First-principles data

[r2SCAN-D4//ωB97X-D3(BJ)] gas-phase dissociation TiCl(OMe)3 → TiCl(OMe)2 + OCH3 (remark: not checked against measurements): BDE at 0 K = 4.09 eV
[harmonic transition-state theory on optB88-vdW//rev-vdW-DF2] the reaction AlH(N(CH3)2)2* → Al(N(CH3)2)2* + H* on Al-terminated Al3Ti(110) (remark: the same calculation in rev-vdW-DF2 missed its lab check on barriers): log₁₀ of the forward rate constant kf (s⁻¹) at 200 °C = 8.9, log₁₀ of the forward rate constant kf (s⁻¹) at 300 °C = 9.8, log₁₀ of the forward rate constant kf (s⁻¹) at 400 °C = 10.4, log10 of the reverse rate coefficient in s⁻¹ per surface site at 300 °C, for unit coverages of the reacting species = 10.5, log10 of the fraction of gas-phase collisions with the surface that lead to reaction at 300 °C = 0.0
[PBEsol on HSE06 geometries] low quartz (silicon dioxide), complex formed by a substitutional As impurity at the Si site and a substitutional Ge impurity at the Si site, charge 0, spin 1/2, about C1 symmetry, nucleus: Si with 4 O at 1.61 to 1.62 Å, 3.18 Å from the atom with the most spin (remark: this charge is never the stable one): atomic spin population (Voronoi partitioning) = 0.006 electrons
[ωB97X-D3(BJ)] gaseous TaO(OMe)⁻, doublet, anion of: methoxooxotantalum: shortest distance from the central tantalum atom to a ligand oxygen atom = 1.746 angstrom, largest Ta–O separation between centre and ligand = 1.947 angstrom, bond angle ∠(O–Ta–O) = 126 degrees
[transition-state theory on ωB97M-V//PBE0-D3(BJ)] the gas-phase reaction SeH(OtBu) → Se + tBuOH (remark: not checked against measurements; the products need a change of spin): log10 k∞ (s⁻¹) at 200 °C = -5.6, log10 k∞ (s⁻¹) at 300 °C = -2.3, log10 k∞ (s⁻¹) at 400 °C = 0.0
[ωB97M-V//ωB97X-D3(BJ)] gaseous RuH(PF3), name: hydrido(trifluorophosphine)ruthenium: energy change of the cation on relaxation from the neutral geometry = -0.36 eV
[HSE06-D3(BJ)//r2SCAN+rVV10] non-crystalline HfO₂ with 6.7 surface OH groups per square nanometer, reaction O-[C6H11]* + Ru(EtCp)2 → O-Ru(EtCp)* + [C6H11]EtCp (Ru(EtCp)2 = bis(ethylcyclopentadienyl)ruthenium) at a full inhibitor layer of 3-hexyne (bound by hexyne + H* → C6H11*; 2.5 per nm²), 1.19 nm² supercell (remark: not checked against measurements; one patch of a glass that a learned potential made): reaction energy from the separated reactants to the adsorbed products = 1.73 eV
[LC-ωPBE-D3(BJ)/SMD//B3LYP-D4 with no outer waters and a literature proton hydration energy] the aqueous equilibrium [Cu(NO3)(H2O)5]⁺ ⇌ [Cu(NO3)(OH)(H2O)3] + H2O + H⁺, ligand, in any protonation state: nitrate (remark: the same calculation in ωB97M-V/SMD missed its lab check; the method's mean absolute error on like measurements is 4.1 log units): pKa value at 25 °C = 4.9
[r2SCAN+rVV10] chlorinated (0001) face of α-phase Al₂O₃ with surface densities of 5.1 nm⁻² for terminal Cl and 5.1 nm⁻² for μ-OH, etch step *AlCl + HCl(g) → *AlCl-Cl + H (on 1 Cl) (HCl splitting its H-Cl bond), 1.37 nm² surface cell (remark: not checked against measurements; other bonds change too; the product isn't quite the equation's): reverse barrier height = 0.55 eV
[LAK on r2SCAN geometries] amorphous InGaZnO_x (In/Ga/Zn molar ratio 10/1/1), O atom (bonded to 4 In; 3.52 Å from the defect) at interstitial H (charge +1; as a hydroxyl; nearest metals In at 2.5 Å, In at 2.6 Å, In at 2.8 Å, In at 2.9 Å and In at 2.9 Å) (remark: such values missed their lab check; a learned potential made the glass; the structure isn't a minimum in HSE06; includes a lasting rearrangement of the glass): C_Q(¹⁷O) = 2.80 MHz
[HSE] Si (elemental silicon), complex formed by an interstitial C atom and an interstitial H atom, charge-state-specific ground-state geometry: thermodynamic transition level ε(0/-1) relative to the valence band maximum at a hydrostatic volumetric strain of -1.5% = 1.021 eV, thermodynamic transition level ε(0/-1) relative to the valence band maximum at a hydrostatic volumetric strain of +1.5% = 1.079 eV, Ev-referenced 0/-1 charge-state transition energy at -2% biaxial strain in the (001) plane, most favourable orientation = 0.880 eV, thermodynamic transition level (0/-1) relative to the valence band maximum, uniaxial stress along [110] giving -1% strain, energetically preferred orientation = 0.964 eV, thermodynamic transition level (0/-1) relative to the valence band maximum, uniaxial stress along [110] giving +1% strain, energetically preferred orientation = 1.012 eV
[r2SCAN+rVV10//rev-vdW-DF2] CHC adlayer on the Ru(0001) surface, surface cell area 1.02 nm²: E_form per adsorbate (mean, 7.9 nm⁻², reference states CH₄(g), H₂(g)) = 2.81 eV
[r2SCAN+rVV10] shorted MFM stack of IrAl(110)/o-ZrO₂(001) (Pca21)/IrAl(110), 8 cation planes thick, CsCl-type IrAl strained to fit the film, abrupt single-domain model, polarization counted from cubic fluorite, at the interface that the polarization points away from (remark: not checked against measurements; the film reconstructed here): N_contacts/A for Zr(film)–Ir(electrode) = 11.3 per nm², shortest Zr(film)–Ir(electrode) distance = 2.89 angstrom, ⟨d⟩ of Zr(film)–Ir(electrode) contacts = 3.23 angstrom, N_contacts/A for Zr(film)–Al(electrode) = 12.5 per nm², shortest Zr(film)–Al(electrode) distance = 3.04 angstrom, ⟨d⟩ of Zr(film)–Al(electrode) contacts = 3.27 angstrom
[r²SCAN] SiC (P63mc), 4H polytype, in shear on (11-22) along [-1-123], other stresses relaxed: relative volume change at 21% shear strain = -0.5 %, relative volume change at 24.5% shear strain = -0.7 %, relative volume change at 28% shear strain = -1.1 %, relative volume change at 31.5% shear strain = -1.6 %, relative volume change at 33.2% shear strain = -2.0 %, relative volume change at 34.1% shear strain = -2.1 %
[r2SCAN+rVV10] borophosphosilicate glass with three B and two P to 14 Si (modelled as Si28B6P4O75), reaction Si-O + H2 → Si-H + H-O of one molecule with one Si-O bond, at one 1.6 Å bond picked for a low transition state, with the attacked Si bonded to 4 O, and the leaving O to 2 Si at an angle of 149° to the bond, before the molecule comes (remark: the glass is a bond-switching model): q_Bader(attacked Si) = 3.26 e, leaving O Bader charge = -1.62 e
[r2SCAN+rVV10] pseudomorphic Co on clean Ta-terminated θ-TaN(0001), 2 monolayers (remark: the slab's magnetism may be an artefact): electronic work function (EWF) = 4.12 eV, shortest interfacial bond length to substrate Ta = 2.66 angstrom, average Bader charge of the first-layer atoms = -0.33 e, magnitude of the Hirshfeld spin population N↑ − N↓ per atom in the top layer = 2.07 Bohr magnetons, first moment of the top layer's d-projected DOS relative to EF = -1.73 eV